Calculated properties

hcp Li | RPBE (remark: doubtful) | density of states within about 0.2 eV of the Fermi level: 0.480 states/eV per atom | mean Fermi velocity: 7.704 10⁵ m/s